Calculated properties

formula  symmetry  method  result
As3PSe3Y8  R-3m, #166  r2SCAN+rVV10  volume 25 Å³/atom
MgHfRhZn  F-43m  r2SCAN  interband ε2 (0.5 eV) 38; interband ε2 (0.75 eV) 40; interband ε2 (1 eV) 36; interband ε2 (1.25 eV) 23; interband ε2 (1.5 eV) 14; interband ε2 (2 eV) 6.8